[PBE] PdNi(11-20) surface (P-6m2, hexagonal), 4.1-Å-thick slab: average nearest-neighbor distance = 2.462 Å, z_max − z_min of the slab's atomic positions = 2.744 Å, shortest interatomic distance d_min = 2.260 Å
[PBE+D3] InGaAlN3 (P21), (001) surface, 9.8 Å film (remark: doubtful: it includes the strain energy of another functional's geometry): specific surface energy = 2.29 J m-2
[PBEsol] sodium metathioborate (P21/c, monoclinic): calculated widest DOS gap near the Fermi level E_F = 2.007 eV, calculated electronic gap between occupied and empty levels = 2.007 eV
[PET-OMat-S (machine-learned potential)] Co2NiPtB2 (Fmm2, orthorhombic): ΔE_mix vs. Fmmm CoNiB and Fmmm CoPtB = -20.93 meV per atom
[PBEsol] ordered Ta0.5Nb0.5N (P-3m1, trigonal): lattice constant a = 2.951 Å, c lattice constant = 11.08 Å
[PBE] PdNiGeSi(110) surface (Pmm2, orthorhombic), 4.7-Å-thick slab: DOS within ~0.2 eV of E_F = 0.337 states/eV per atom
[PBEsol] PdAgCu2 (P4/mmm, tetragonal), neutral copper on the silver site, 32-atom supercell: DOS within ~0.4 eV of E_F = 0.322 states/eV per atom
[LDA] TaWS3Se (P3m1, trigonal), phosphorus incorporated on the selenium sublattice (next to 3 W), on 1 of 6 sublattice sites: DOS within ~0.4 eV of E_F = 0.447 states/eV per atom
[PBEsol] VO2, (100) film, about 11 Å thick: lattice constant a = 2.802 Å, lattice constant b = 4.536 Å, average nearest-neighbor distance = 1.840 Å, thickness between the outermost atoms = 11.02 Å
[r2SCAN+D3(BJ)] MgCdZnO3 (Cm, monoclinic) (remark: doubtful: it includes the strain energy of another functional's geometry): formation energy from the elements = -1.89 eV per atom
[PBE] SiGe3 (P3m1): atomic volume = 23.0 A^3/atom
[r2SCAN] Hf2ZrTa3N6 (P3m1, trigonal), neutral vacant hafnium site (site 2 of 2), relative to the pure elements, supercell of 48 atoms: E_f = 1.12 eV
[PBEsol] Si4GeC3 (P-43m, cubic), neutral silicon on the carbon site, 32-atom supercell: average outward displacement of the defect's nearest neighbors = 0.324 Å, displacement d_max of the most displaced host atom = 0.338 Å
[PET-MAD-S 1.6+D3(BJ) (machine-learned potential)] ordered In0.5Al0.25Ga0.25P0.5As0.5 (Fmm2, orthorhombic): polycrystalline shear wave velocity = 2.742 km s⁻¹, Debye temperature Θ_D from the average sound velocity = 316.0 K
[PBEsol] wolframite-type scandium orthotantalate(001) surface, 7.7-Å-thick slab: electron affinity = 3.35 eV
[PBE] TaVO5 (Pmn21), (100) surface, 9.4 Å film: electron affinity = 4.93 eV